Calculated properties

HSE06 on r2SCAN geometries predicts that substitutional Be on the Ga site at the Ga core of a Lomer dislocation in gallium(III) arsenide (F-43m) (Burgers vector 1/2⟨110⟩, line along ⟨110⟩, glide plane (001), core structure: 5/7 ring, one defect per 16.0 Å of line) (remark: not checked against measurements; the crystal between the cell's cores is strongly sheared) has a most stable charge state at the dislocation core with the Fermi level 47% of the way up the gap of -1 e and a stable q (bulk site, EF 47% of the way from VBM to CBM) of -1 e.
DD-PBE0 on r2SCAN geometries gives molybdenum interstitial in amorphous GeSe (Fermi level at mid-gap) (remark: not checked against measurements; a learned potential made the glass; no lower charge was tried) an energetically favoured charge state of 0.00 e.
PBEsol on r2SCAN geometries predicts that silver interstitial in amorphous La2O3 (Fermi level at mid-gap) (remark: not checked against measurements; a learned potential made the glass) has an energetically favoured charge state of 1 e.
PBEsol on r2SCAN geometries predicts that germanium interstitial in amorphous In2O3 (Fermi level at mid-gap) (remark: not checked against measurements; a learned potential made the glass; the cell was lower at charge +3, which isn't counted) has an energetically favoured charge state of 4 e.
r2SCAN+rVV10 on r2SCAN geometries predicts that an extra Ti atom in amorphous Si2N2O (Fermi level at mid-gap) (remark: not checked against measurements; a learned potential made the glass; the guest binds to a flaw of the glass in some cells) has an energetically favoured charge state of 1 e.
HSE06 on r2SCAN geometries predicts that interstitial Zn in amorphous SiOCN containing 11% H (Fermi level at mid-gap) (remark: not checked against measurements; the glass is a bond-switching model; no lower charge was tried) has an energetically favoured charge state of 0.00 e.
PBEsol on r2SCAN geometries gives rhodium interstitial in amorphous SrTiO3 (Fermi level at mid-gap) (remark: not checked against measurements; a learned potential made the glass) an energetically favoured charge state of 1 e.
DD-PBE0 on r2SCAN geometries predicts that an extra Ni atom in amorphous MgAl2O4 (Fermi level at mid-gap) (remark: not checked against measurements; a learned potential made the glass) has an energetically favoured charge state of 2 e.
HSE06 on r2SCAN geometries predicts that Be on Ga's site at the threading edge (a-type) dislocation in GaN (P63mc) (Burgers vector 1/3⟨11-20⟩, line along [0001], glide plane (1-100), core structure: 8 ring, one defect per 10.4 Å of line) (remark: not checked against measurements) has a stable q (core site, EF − EV = Eg/2) of -1 e, a thermodynamically stable defect charge state in bulk, midgap Fermi level of -1 e, a charge transition level ε(0/-1) at the dislocation core, relative to the bulk VBM of 1.17 eV and a charge transition level ε(0/-1) in the bulk, relative to the VBM of 0.39 eV.
r2SCAN+rVV10 on r2SCAN geometries predicts that an extra Sc atom in amorphous sp²-bonded BN (Fermi level at mid-gap) (remark: not checked against measurements; the glass is a bond-switching model; the guest binds to a flaw of the glass in some cells; an electronic state is unsure) has an energetically favoured charge state of 1 e.
HSE06 on r2SCAN geometries gives aluminum interstitial in amorphous As2Se3 (Fermi level at mid-gap) (remark: the same calculation in r2SCAN missed its lab check; a learned potential made the glass; the guest binds to a flaw of the glass in some cells) an energetically favoured charge state of 1 e.
r2SCAN meta-GGA predicts that bismuth interstitial in amorphous La2O3 (Fermi level at mid-gap) (remark: not checked against measurements; a learned potential made the glass) has an energetically favoured charge state of 1 e.
HSE06 on r2SCAN geometries predicts that silver interstitial in amorphous La2Si2O7 (Fermi level at mid-gap) (remark: not checked against measurements; a learned potential made the glass) has an energetically favoured charge state of 1 e.
DD-PBE0 on r2SCAN geometries gives nickel interstitial in amorphous La2Si2O7 (Fermi level at mid-gap) (remark: not checked against measurements; a learned potential made the glass) an energetically favoured charge state of 2 e.
PBEsol on r2SCAN geometries predicts that iridium interstitial in amorphous SnO2 (Fermi level at mid-gap) (remark: not checked against measurements; a learned potential made the glass; no lower charge was tried; the cell was lower at charge 0, +1, +2 and +3, which isn't counted; charge or spin leaves the guest in some cells) has an energetically favoured charge state of -1 e.
HSE06 on r2SCAN geometries gives V on Al's site at the threading screw (c-type) dislocation in AlN (P63mc) (Burgers vector [0001], line along [0001], lowest core structure found, one defect per 10.0 Å of line) (remark: not checked against measurements) a stable q (core site, EF − EV = Eg/2) of 0.00 e, a thermodynamically stable defect charge state in bulk, midgap Fermi level of 0.00 e, a charge transition level ε(+2/+1) at the dislocation core, relative to the bulk VBM of 1.91 eV, a charge transition level ε(+1/0) at the dislocation core, relative to the bulk VBM of 2.38 eV, a charge transition level ε(0/-1) at the dislocation core, relative to the bulk VBM of 3.03 eV and a charge transition level ε(-1/-2) at the dislocation core, relative to the bulk VBM of 3.84 eV.
HSE06 on r2SCAN geometries predicts that an isolated W atom dissolved in a-SiOₓ of composition x = 1.5 (Fermi level at mid-gap) (remark: not checked against measurements; the glass is a bond-switching model; no lower charge was tried) has an energetically favoured charge state of 0.00 e.
r2SCAN+rVV10 on r2SCAN geometries gives an extra W atom in borosilicate glass with four B to 15 Si (Fermi level at mid-gap) (remark: not checked against measurements; the glass is a bond-switching model; no lower charge was tried) an energetically favoured charge state of 0.00 e.
HSE06 on r2SCAN geometries predicts that interstitial B at the Si core of the basal 30° Shockley partial in SiC (P63mc) (4H polytype, Burgers vector 1/3⟨1-100⟩, line along ⟨11-20⟩, glide plane (0001), core structure: glide set, with its core atoms paired along the line, one defect per 12.3 Å of line) (remark: not checked against measurements) has a stable q (core site, EF − EV = Eg/2) of 1 e, a thermodynamically stable defect charge state in bulk, midgap Fermi level of 1 e, a charge transition level ε(+1/0) at the dislocation core, relative to the bulk VBM of 2.41 eV, a charge transition level ε(0/-1) at the dislocation core, relative to the bulk VBM of 2.43 eV, a charge transition level ε(+3/+2) in the bulk, relative to the VBM of 1.02 eV and a charge transition level ε(+2/+1) in the bulk, relative to the VBM of 1.48 eV.
r2SCAN meta-GGA gives rhodium interstitial in amorphous As2Se3 (Fermi level at mid-gap) (remark: this method missed its lab check; a learned potential made the glass; no lower charge was tried; the guest binds to a flaw of the glass in some cells) an energetically favoured charge state of -1 e.
r2SCAN meta-GGA gives silver interstitial in amorphous In2O3 (Fermi level at mid-gap) (remark: not checked against measurements; a learned potential made the glass) an energetically favoured charge state of 1 e.
HSE06 on r2SCAN geometries predicts that Be on Si's site at the Lomer edge dislocation in Si (Fd-3m) (Burgers vector 1/2⟨110⟩, line along ⟨110⟩, glide plane (001), core structure: 5/7 ring, one defect per 15.4 Å of line) (remark: not checked against measurements; the crystal between the cell's cores is strongly sheared) has a stable q (core site, EF − EV = Eg/2) of -2 e, a thermodynamically stable defect charge state in bulk, midgap Fermi level of -2 e, a charge transition level ε(0/-2) at the dislocation core, relative to the bulk VBM of 0.53 eV, a charge transition level ε(0/-1) in the bulk, relative to the VBM of 0.12 eV and a charge transition level ε(-1/-2) in the bulk, relative to the VBM of 0.40 eV.
HSE06 on r2SCAN geometries predicts that substitutional Ge on the In site at a perfect screw dislocation in indium(III) phosphide (F-43m) (Burgers vector 1/2⟨110⟩, line along ⟨110⟩, core structure: glide set, reconstructed with a double period, one defect per 16.7 Å of line) (remark: not checked against measurements) has a stable q (core site, EF − EV = Eg/2) of 1 e, a thermodynamically stable defect charge state in bulk, midgap Fermi level of 1 e and a charge transition level ε(+1/-1) at the dislocation core, relative to the bulk VBM of 1.13 eV.
r2SCAN+rVV10 on r2SCAN geometries predicts that an extra W atom in fluorosilicate glass (SiOF) with 7% F (Fermi level at mid-gap) (remark: not checked against measurements; the glass is a bond-switching model; no lower charge was tried) has an energetically favoured charge state of 0.00 e.
HSE06 on r2SCAN geometries gives Cu substituting for Al at the Sb core of a 30° Shockley partial in aluminium antimonide (F-43m) (Burgers vector 1/6⟨112⟩, line along ⟨110⟩, glide plane (111), core structure: glide set, with its core atoms paired along the line, one defect per 17.5 Å of line) (remark: not checked against measurements) a stable q (core site, EF − EV = Eg/2) of -2 e, a thermodynamically stable defect charge state in bulk, midgap Fermi level of -2 e, a charge transition level ε(+1/0) in the bulk, relative to the VBM of 0.00 eV, a charge transition level ε(0/-1) in the bulk, relative to the VBM of 0.20 eV and a charge transition level ε(-1/-2) in the bulk, relative to the VBM of 0.56 eV.
HSE06 on r2SCAN geometries gives the N vacancy at the undissociated screw dislocation in boron nitride (F-43m) (Burgers vector 1/2⟨110⟩, line along ⟨110⟩, lowest core structure found, one defect per 10.2 Å of line) (remark: not checked against measurements) a stable q (core site, EF − EV = Eg/2) of 1 e, a thermodynamically stable defect charge state in bulk, midgap Fermi level of 1 e, a charge transition level ε(+1/0) at the dislocation core, relative to the bulk VBM of 3.35 eV, a charge transition level ε(0/-1) at the dislocation core, relative to the bulk VBM of 3.50 eV, a charge transition level ε(+3/+2) in the bulk, relative to the VBM of 0.47 eV and a charge transition level ε(+2/+1) in the bulk, relative to the VBM of 0.64 eV.
PBEsol on r2SCAN geometries gives one excess Rh atom in hydrogenated a-SiCN at 21 at.% H (Fermi level at mid-gap) (remark: not checked against measurements; the glass is a bond-switching model; no lower charge was tried; the guest binds to a flaw of the glass in some cells) an energetically favoured charge state of -1 e.
DD-PBE0 on r2SCAN geometries predicts that iridium interstitial in amorphous Ga2O3 (Fermi level at mid-gap) (remark: not checked against measurements; a learned potential made the glass) has an energetically favoured charge state of 3 e.
PBEsol on r2SCAN geometries gives cobalt interstitial in amorphous Y2Si2O7 (Fermi level at mid-gap) (remark: not checked against measurements; a learned potential made the glass) an energetically favoured charge state of 2 e.
HSE06 on r2SCAN geometries gives an extra Ag atom in porous organosilicate glass (SiCOH) with two methyl groups to three Si (Fermi level at mid-gap) (remark: not checked against measurements; the glass is a bond-switching model) an energetically favoured charge state of 1 e.
r2SCAN+rVV10 on r2SCAN geometries gives gallium interstitial in amorphous La2Si2O7 (Fermi level at mid-gap) (remark: not checked against measurements; a learned potential made the glass) an energetically favoured charge state of 3 e.
r2SCAN meta-GGA gives an isolated La atom dissolved interstitially in an amorphous Si-rich SiN:H dielectric (H atomic fraction 13%) (Fermi level at mid-gap) (remark: not checked against measurements; the glass is a bond-switching model) an energetically favoured charge state of 1 e.